First-principles data

formula  system  functional  remark  shortest Si–Si bond length [Å]  max. Si-Si bond distance [Å]  substrate–adsorbate bond distance d(Si–N) [Å]
bare Si(100), with buckled dimers (p(2×2))  surface Si atom (bonded to 3 Si, and to N of the adsorbate; 0.2 Å below the adsorbate-free surface's top heavy atom) beside reacted Ta(NtBu)(NEt2)3 (split into C12H29N3Ta (on Si) and C4H10N (on Si)), coverage 0.42 per nm²  r2SCAN+rVV10  other products may be lower  2.37  2.44  1.73